Simulation summary

chlorine-terminated silicon (100)-(2×1) with singly capped dimer atoms and 3.4 × 10¹⁴ cm⁻² of fluorine in place of chlorine, recoil ejection of SiF from the surface, kick along the outward normal to the group SiF as a whole, which has 3 Si-Si bonds to the surface and whose Si lies 1.93 Å below the highest atom, 1.18 nm² cell at 0 K, one trajectory after a recoil of 8.091 eV by r2SCAN molecular dynamics => E_kin,⊥(SiF) at t = 112.05 fs 0.82 eV, E_kin,⊥(SiF) at t = 141.48 fs 0.58 eV